Calculated properties

crystal	symmetry	case	method	remark	highest phonon wavenumber at q = 0 (without LO–TO splitting) [cm-1]
CoNiTe2	P-3m1	at p = 5 GPa	CHGNet 0.3.0 (machine-learned potential)	without LO-TO splitting	212
YScAl2N4	Pmm2	-	PET-OMAD-S (machine-learned potential)	without LO-TO splitting	704
gamma-TiCu	P4/nmm	at p = 2 GPa	DFT-PBE	without LO-TO splitting	306
fluorite-type CoSi2	-	-	revPBE	without LO-TO splitting	328